Relaxed structures from a DFT study of the etch step *Pt + *OH + HBr(g) → *Pt-Br + H2O(g) (HBr turning OH into H2O; once the site has reacted with 1 HBr) on Pt(111), with a quarter layer of O in fcc hollows (2×2)

They can include metastable forms and reference structures, such as a clean host or a free molecule. Learned potentials proposed many of the starting structures, and made any amorphous part.

A slab (Br2O3Pt64), relaxed in r2SCAN+rVV10 with the first 32 atoms held:
69
Lattice="11.1024 0 0 -5.5512 9.615 0 0 0 25" pbc="T T F"
Pt 0 1.603 6
Pt 2.776 1.603 6
Pt 5.551 1.603 6
Pt 8.327 1.603 6
Pt -1.388 4.006 6
Pt 1.388 4.006 6
Pt 4.163 4.006 6
Pt 6.939 4.006 6
Pt -2.776 6.41 6
Pt 0 6.41 6
Pt 2.776 6.41 6
Pt 5.551 6.41 6
Pt -4.163 8.814 6
Pt -1.388 8.814 6
Pt 1.388 8.814 6
Pt 4.163 8.814 6
Pt 1.388 0.801 8.266
Pt 4.163 0.801 8.266
Pt 6.939 0.801 8.266
Pt 9.715 0.801 8.266
Pt 0 3.205 8.266
Pt 2.776 3.205 8.266
Pt 5.551 3.205 8.266
Pt 8.327 3.205 8.266
Pt -1.388 5.609 8.266
Pt 1.388 5.609 8.266
Pt 4.163 5.609 8.266
Pt 6.939 5.609 8.266
Pt -2.776 8.012 8.266
Pt 0 8.012 8.266
Pt 2.776 8.012 8.266
Pt 5.551 8.012 8.266
Pt 5.556 0.009 10.5
Pt 8.33 0.012 10.498
Pt 11.091 0.016 10.5
Pt 4.182 2.408 10.502
Pt -2.772 4.806 10.497
Pt 0.03 4.796 10.527
Pt 2.789 4.817 10.485
Pt 5.537 4.799 10.54
Pt 1.348 7.199 10.53
Pt 6.937 7.199 10.487
Pt -2.767 9.611 10.486
Pt -1.384 2.442 10.551
Pt 1.395 2.366 10.577
Pt 6.953 2.405 10.613
Pt -1.409 7.221 10.579
Pt 4.194 7.251 10.566
Pt -4.166 8.816 12.736
Pt 2.751 1.592 12.778
Pt -1.357 3.971 12.813
Pt 1.411 4.072 12.784
Pt 4.224 4.061 12.794
Pt -2.751 6.471 12.77
Pt 2.782 6.457 12.771
Pt -1.363 8.734 12.827
Pt 1.414 8.836 12.766
Pt 0.098 1.624 12.856
Pt 5.628 1.632 12.869
Pt 8.284 1.63 12.884
Pt 6.968 3.956 12.872
Pt 0.101 6.451 12.879
Pt 5.476 6.49 12.867
Pt 4.162 8.763 12.861
O 4.186 0.779 13.967
O 9.743 0.811 13.997
O 6.935 5.638 13.962
Br 2.877 3.967 14.933
Br -0.867 5.288 14.94
